Calculated properties

formula & symmetry & case & method & remark & result \\
\hline
ordered Rb2Sr2As0.5P0.5Bi & I4mm, No. 107 & - & r²SCAN & doubtful & directionally averaged hole effective mass (harmonic mean) 0.941 mₑ \\
Ba2Ca2As2O & I4/mmm, No. 139 & - & r²SCAN & - & mean atomic volume 27.0 A^3/atom \\
SrMn2Sb2 & P-3m1 & +2% biaxial strain in the (0001) plane, other dimensions held & AM05 & not the ground state & D(E) averaged from about 0.2 eV below to about 0.2 eV above E_F 1.310 states/eV per atom; spin polarisation in the vicinity of the Fermi level -54.37 %; largest single-site spin moment (m_max) 3.488 Bohr magnetons \\
Ti3In & I4/mmm, No. 139 & - & r²SCAN & - & mean atomic volume 18.0 A^3/atom \\